- amorphous InZnO_x (In/Zn = 1/3), O atom (bonded to 1 In and 3 Zn; 3.96 Å from the defect) at an O vacancy (charge 0; the missing O was bonded to 1 In and 3 Zn; nearest metals In at 1.7 Å, Zn at 1.8 Å, Zn at 1.9 Å, Zn at 2.3 Å and Zn at 3.4 Å): DFT-r2SCAN (remark: not checked against measurements; a learned potential made the glass; with the core hole its sign may differ) initial-state contribution to the O 1s binding energy shift from the average over O atoms in the defect-free film -0.08 eV, ΔEB(O 1s, initial state) with respect to the same site in the defect-free cell -0.07 eV
- gas-phase dissociative electron attachment e⁻ + InMe(SMe) → InMe + SMe⁻: ωB97M-V//ωB97X-D3(BJ) (remark: not checked against measurements) Eth (thermochemical, 0 K) -0.25 eV
- F_O defect in a-In-Ga-Zn-O with a cation ratio of In:Ga:Zn = 3:2:1, at an O site originally bonded to Ga at 1.88 Å, Zn at 2.15 Å, In at 2.17 Å, Ga at 2.25 Å: HSE06 (relaxed in HSE06) (remark: a learned potential made the glass; not checked against measurements; one site in one model) Ec − ε(+1/−1) -0.37 eV
- SiHF3 adsorbed on Mo(321): r2SCAN+rVV10//rev-vdW-DF2 (remark: the same calculation in rev-vdW-DF2 missed its lab check on binding energies; some starts fell apart, so it may be short-lived) ΔG of adsorption at 200 °C and a pressure of 10 Pa, harmonic adsorbate model 0.57 eV, ΔG of adsorption at 300 °C and a pressure of 10 Pa, harmonic adsorbate model 0.79 eV, ΔG of adsorption at 400 °C and a pressure of 10 Pa, harmonic adsorbate model 1.01 eV
- amorphous InGaO_x (In/Ga = 1/1), O atom (bonded to 3 In and 1 Ga at 2.03 to 2.18 Å), defect-free, melt-quenched sample 4: LAK on r2SCAN geometries (remark: such values missed their lab check; a learned potential made the glass) C_Q(¹⁷O) 1.99 MHz
- zinc blende GaN with Zn on 4.17% of the cation sites and Ti on 4.17% of the cation sites, stress-free, one quasi-random Ga44Zn2Ti2N48 cell: HSE06 on r2SCAN+rVV10 geometries (remark: this method missed its lab check) theoretical band gap (counting any defect levels) 2.66 eV
- Si3Ge:Bi (P-4m2, 4.17% of Si sites, [Bi] = 1.5×10²¹ cm⁻³), ordered alloy, periodic array of neutral dopants, site beside 2 Si and 2 Ge, at the undoped r2SCAN lattice, site symmetry mm2, no spin-orbit coupling: HSE06 on r2SCAN geometries (remark: not checked against measurements; another form is close in energy, and other methods may prefer it) change in VBM energy due to doping, with the host atom cores as reference -0.045 eV, valence-band-edge spectral weight after doping 96 %, Bi character of the VBM 6.2 %, CBM shift upon doping, with host-core alignment -0.111 eV, retained spectral weight at the conduction band minimum (CBM) 95 %, atom-projected weight of Bi at the conduction band edge EC 2.7 %
- CF3 on the (0001) surface of cobalt: rev-vdW-DF2 shortest C–Co bond length between adsorbate and surface 1.95 Å, longest fluorine-carbon bond length in the adsorbate 1.39 Å
- InGaZnO4 in the amorphous phase, O vacancy (charge +1; the missing O was bonded to 2 Ga and 1 Zn; nearest metals Ga at 2.3 Å, Zn at 2.7 Å, Ga at 3.2 Å, Ga at 3.3 Å and Zn at 3.5 Å): DFT-HSE06 (remark: not checked against measurements; a learned potential made the glass) ΔE vs. the mean of the q+1 and q−1 charge states (state q never stable if ΔE > 0) 0.85 eV
- the gas-phase dissociative electron attachment e⁻ + Zr(NH2)2 → Zr(NH2)⁻ + NH2: B2GP-PLYP-D3(BJ)//ωB97X-D3(BJ) (remark: not checked against measurements; a ground state's spin is unsure; spin-contaminated) Eth (thermochemical, 0 K) 3.87 eV
- gaseous Ir(MeCp)(chd), name: (1,3-cyclohexadiene)(methylcyclopentadienyl)iridium: binary-encounter-Bethe (BEB) theory on Hartree-Fock orbitals with an ωB97M-V threshold (remark: not checked against measurements; Hartree-Fock's electronic state may differ from DFT's) electron-impact ionization rate constant (Maxwellian EEDF, Te = 2 eV) 1.6e-15 m³/s, electron-impact ionization rate constant (Maxwellian EEDF, Te = 3 eV) 9.7e-15 m³/s, electron-impact ionization rate constant (Maxwellian EEDF, Te = 5 eV) 5.2e-14 m³/s, electron-impact ionization rate constant (Maxwellian EEDF, Te = 10 eV) 2.4e-13 m³/s
- gaseous [ZnH(OMe)]2: PBE0-D3(BJ) μ 0.10 D, HOMO eigenvalue -7.75 eV, theoretical E_gap (HOMO-LUMO) 7.46 eV, ZPVE 254.0 kJ mol⁻¹, absolute entropy at 298 K (standard state) 443 J/(mol K), harmonic wavenumber of the strongest infrared band 1124 1/cm